Computed values

(11-20)-oriented In3Al2P4As surface [R3m], d_slab = 8.1 Å by PET-OMat-S (machine-learned potential) → specific surface energy 0.58 J/m^2
chalcopyrite CuGaSe2 [I-42d], (110) surface, 9.9 Å film by DFT (PBEsol) → specific surface energy 0.43 J/m^2
Tl3AsSe2S [Cm], (010) surface, 9.6 Å film by DFT (PBE) (remark: doubtful: it includes the strain energy of another functional's geometry) → specific surface energy 0.15 J/m^2
(010)-oriented MgZn3O4 surface [Cm], d_slab = 8.1 Å by PBE+D3 (remark: doubtful: it includes the strain energy of another functional's geometry) → specific surface energy 1.38 J/m^2
(111)-oriented cobalt metal surface [Fm-3m], d_slab = 12.2 Å by DFT (LDA) (remark: doubtful: it includes the strain energy of another functional's geometry) → specific surface energy 2.63 J/m^2 [observed: Co (Fm-3m): mean surface energy 2.282 J/m² (high temperature, near melting point)]
(001)-oriented magnesia surface, d_slab = 12.6 Å by DFT (LDA) → specific surface energy 1.27 J/m^2 [observed: surface energy 1.2 J/m² ((001) face, extrapolated to 0 K, cleavage or contact angle)]
(001)-oriented W3Mo4 surface [C2/m], d_slab = 15.7 Å by PET-MAD-S 1.6 (machine-learned potential) → specific surface energy 3.36 J/m^2
Ti5Nb [Cm], (010) surface, 4.3 Å film by MACE-MPA-0 (machine-learned potential) → specific surface energy 1.80 J/m^2
(001)-oriented tetragonal γ-lithium metaaluminate surface, d_slab = 11.0 Å by DFT (PBEsol) → specific surface energy 1.71 J/m^2
(0001)-oriented hcp cadmium metal surface [P63/mmc], d_slab = 22.6 Å by DFT (PBEsol) → specific surface energy 0.33 J/m^2 [observed: Cd (phase not stated): mean surface energy 0.67 J/m² (573 K)]
HfTiSi4 [Amm2], (010) surface, 3.6 Å film by DFT (PBE) (remark: doubtful: it includes the strain energy of another functional's geometry) → specific surface energy 1.96 J/m^2
(110)-oriented L10 PdNi surface, d_slab = 9.4 Å by MACE-MPA-0 (machine-learned potential) → specific surface energy 1.80 J/m^2
(010)-oriented PdNiSi2 surface [P21/m], d_slab = 6.8 Å by DFT (PBE) (remark: doubtful: it includes the strain energy of another functional's geometry) → specific surface energy 1.63 J/m^2
(11-20)-oriented copper indium selenide surface [R3m], d_slab = 6.2 Å by PET-MAD-S 1.6 (machine-learned potential) → specific surface energy 0.40 J/m^2
(0001)-oriented 4H-elemental silver surface, d_slab = 4.7 Å by CHGNet 0.3.0 (machine-learned potential) → specific surface energy 0.48 J/m^2 [observed: Ag (Fm-3m): mean surface energy 1.12 J/m² (at the melting point)]
NiAs-type MgTe [P63/mmc], (10-10) surface, 10.9 Å film by DFT (PBE) (remark: doubtful: it includes the strain energy of another functional's geometry) → specific surface energy 0.40 J/m^2
(11-20)-oriented yttrium monoaluminate surface [R-3c], d_slab = 5.3 Å by DFT (r2SCAN) → specific surface energy 1.40 J/m^2
(110)-oriented cubic lutetium dihydride surface, d_slab = 10.6 Å by revPBE+D3(BJ) (remark: doubtful: it includes the strain energy of another functional's geometry) → specific surface energy 1.74 J/m^2
(11-20)-oriented HfTiCo2Sb2 surface [R3m], d_slab = 8.4 Å by DFT (PBEsol) → specific surface energy 2.00 J/m^2
MgCdTe2 [R3m], (11-20) surface, 7.0 Å film by LAK (remark: doubtful: it includes the strain energy of another functional's geometry) → specific surface energy 0.36 J/m^2
(001)-oriented Zintl phase sodium thallide surface, d_slab = 11.2 Å by AM05 (remark: doubtful: it includes the strain energy of another functional's geometry) → specific surface energy 0.37 J/m^2
(110)-oriented Co3Pd surface [Pmmm], d_slab = 6.2 Å by MACE-MPA-0 (machine-learned potential) → specific surface energy 1.74 J/m^2
(10-10)-oriented TiWGe surface [P-62m], d_slab = 12.1 Å by PET-OMat-S (machine-learned potential) → specific surface energy 2.10 J/m^2
(11-20)-oriented Al5AsSb4 surface [R3m], d_slab = 6.4 Å by DFT (PBEsol) → specific surface energy 0.66 J/m^2